DFT results

| compound | symmetry | method | result |
|---|---|---|---|
| CoRhAs | P4/nmm | DFT (r2SCAN) | main component V_zz of the EFG tensor at As -5.21 ×10²¹ V/m²; EFG asymmetry (As) 0.07; magnitude of the As quadrupole coupling constant 39.2 MHz; highest zero-field quadrupole resonance frequency of the As nuclei 19.6 MHz |
| CsVF6 | R-3m | DFT (r2SCAN) | 5p orbital population per Cs atom (occupied states) 6.0; Cs 5p-band center vs. VBM (occupied states) -3.38 eV; 3d orbital population per V atom (occupied states) 2.6; V 3d-band center vs. VBM (occupied states) -3.17 eV; 2p orbital population per F atom (occupied states) 5.5; F 2p-band center vs. VBM (occupied states) -1.43 eV |
| Cu3Ni4ZrO12 | Im-3 | r2SCAN+U | ΔE_f -1.27 eV/atom |
| MgMnSc2O6 | R-3 | r2SCAN+U | valence-band effective DOS at 300 K 1.7e+20 per cm³; splitting between the top valence band and the next same-spin band 0.21 eV; E_VBM − E_VBM(opposite spin) 0.04 eV |
| LiSbPo2 | C2/c | r2SCAN+rVV10 | N(E_F) with SOC 0.17 per eV per atom |
| AuGaCr4S8 | F-43m | r2SCAN shifted to the HSE06 gap | absorption coefficient at 589 nm from direct transitions 4.8 per μm; ideal solar cell efficiency for a 0.5 μm thick absorber with direct absorption only 26.9 % |
| Fr2PbBr2Cl2 | I4/mmm | r2SCAN+rVV10 | electron DOS effective mass 0.85 m_e; 300 K effective density of conduction-band states N_C 2e+19 per cm³; energy separation to the next conduction band 0.00 eV; valence-band hole effective mass 0.42 m_e; m*_DOS,h 1.1 m_e; valence-band effective DOS at 300 K 2.9e+19 per cm³ |
| EuZr4S8 | R-3m | DFT (r2SCAN) | net magnetic moment μ 0.51 μB/atom |